Calculations on Mn at the Σ9 (221)[1-10] symmetric tilt grain boundary in fcc Cu (substituting on the most compressed Cu site, one solute atom per 0.77 nm²) with r2SCAN (remark: this method missed its lab check) yield a solute binding energy relative to a substitutional site in bulk Cu, negative if bound of 0.05 eV.